Computed values

- CsPu3F9 (Amm2, orthorhombic): r²SCAN sizes of spin moments (with spin-orbit coupling, Pu) 4.33 μB, net spin moment (with spin-orbit coupling) 15.59 μB per formula unit
- Rb2MnInI6 (P-1): r²SCAN+U+rVV10 sizes of spin moments (with spin-orbit coupling, Mn) 4.54 μB